Calculated properties

[PBEsol on HSE06 geometries] wurtzite ZnO (P63mc, #186), Cu–Mg defect pair (Cu_Zn–Mg_Zn), charge 0, spin 1/2, about C1 symmetry, nucleus: O with 1 Mg at 1.95 Å, 1 Cu at 1.97 Å and 2 Zn at 1.97 to 1.98 Å, 1.97 Å from the atom with the most spin: isotropic hyperfine parameter a for ¹⁷O = -11.8 MHz, ¹⁷O anisotropic HFCC A_aniso (A∥ = A_iso + 2A_aniso) = -11.6 MHz, ¹⁷O C_Q = 2.79 MHz, integrated spin magnetization in the atom's Voronoi volume = 0.070 electrons
[HSE06 hybrid DFT] α-Al2O3, C at the Al position (remark: the host's gap may be too narrow; this method missed its lab check): ε(0/-) − E_v = 5.02 eV, E_c − ε(0/-) = 3.10 eV
[HSE06-D3(BJ)//r²SCAN+rVV10] GaN(0001) with every outermost Ga singly capped (OH:H2O = 3:1), etch step *Ga + *OH + HCl(g) + H2O(g) → *Ga-Cl + H2O(g) + H2O(g) (HCl turning OH into H2O, with H2O as the proton's relay), 1.05 nm² cell (remark: not checked against measurements; a barrierless path may exist; the polar slab has an unscreened field; the saddle may be that of another motion; the surface is metastable, as it has a lower form): activation energy from an intermediate = 0.63 eV, energy of the transition state relative to the isolated reactants = -0.98 eV, reverse reaction barrier with an intermediate as the initial state = 0.60 eV
[harmonic transition-state theory on RPBE//rev-vdW-DF2] SiH2I2* → SiH2I* + I* on TaSi2(10-12), Si-terminated, 3.9 N(CH3)2 nm⁻² precoverage, 1.53 nm² cell (remark: the surface itself rearranges; the layer rearranges into a higher form than its reference, and a lower one may exist; an adsorbed state may be short-lived; only an estimate, as no saddle converged): log10 of the reverse rate coefficient in s⁻¹ per surface site at 300 °C, for unit coverages of the reacting species = -4.7
[r2SCAN meta-GGA] grain-boundary Ge in fcc Ir, S11 (113)[1-10] symmetric tilt boundary, one solute atom per 0.86 nm² (remark: not checked against measurements): surface segregation energy from a substitutional site in bulk Ir, solute at its most stable site on either fracture surface (negative if bound) = -2.69 eV
[PBEsol on HSE06 geometries] β-Si3N4 (P63/m, #176), Pd at the Si position, charge -2, spin 1, about Cs symmetry, nucleus: N with 3 Si at 1.73 to 1.77 Å, 3.11 Å from the atom with the most spin: ¹⁴N isotropic hyperfine coupling constant = 3.83 MHz, axial part b of the ¹⁴N hyperfine interaction (A∥ = a_iso + 2b) = 0.63 MHz, ¹⁴N nuclear quadrupole coupling constant = -2.14 MHz, integrated spin magnetization in the atom's Voronoi volume = 0.027 electrons
[r2SCAN meta-GGA] W (Pm-3n, #223), B interstitial, most stable site, B next to 7 W: minimum B-W distance = 1.98 Å, separation of the boron atom from the closest ideal B-neighboring tungsten lattice site = 1.56 Å
[r²SCAN+rVV10//rev-vdW-DF2] SiH3SiHSiH3 adsorbed on Si-terminated NbSi2(10-12) precovered with 13.7 Si per nm², 1.53 nm² cell (remark: the same calculation in rev-vdW-DF2 missed its lab check on clean surfaces; an adsorbed state may be short-lived; the layer has a lower arrangement that the search missed): adsorption energy difference from the bare surface (positive if weaker) = 0.72 eV
[LAK on r²SCAN geometries] amorphous indium-gallium oxide (1:2 In:Ga), Ga atom (bonded to 5 O; 3.01 Å from the defect) at interstitial H (charge -1; as H on metal; nearest metals In at 1.8 Å, In at 1.9 Å, Ga at 2.6 Å, Ga at 3.0 Å and Ga at 3.1 Å) (remark: such values missed their lab check; a learned potential made the glass; usually not the lowest form at this charge; includes a lasting rearrangement of the glass): quadrupole interaction constant C_Q of the ⁷¹Ga nucleus = 7.4 MHz
[optB88-vdW on rev-vdW-DF2 geometries] bare CoSi2(111), ending in a Si-Co-Si trilayer, ordered monolayer of the thiol C12H26S (R-SH → RS* + ½ H2, R = dodecyl), 4.1 molecules per nm², 2 per cell (remark: not checked against measurements): ΔE_rxn per molecule (vs uncoated surface + gas, negative if favourable) = -2.58 eV
[HSE06 on r²SCAN geometries] additional tantalum atom in the amorphous Si3N4 matrix, Fermi level at mid-gap (remark: not checked against measurements; a learned potential made the glass; the guest binds to a flaw of the glass in some cells): energetically favored charge state = 1 e
[optB86b-vdW] a bilayer of GaSe-type Ga2SeTe (Te-Ga-Ga-Se from the bottom) on GaSe-type Ga2SeTe (Se-Ga-Ga-Te from the bottom) in AbbA BaaB stacking, sites lettered from the bottom, anions in capitals (remark: not checked against measurements): in-plane rigid-layer mode frequency = 13.3 cm⁻¹, interlayer breathing frequency ω_LB in the rigid-layer model = 23.8 cm⁻¹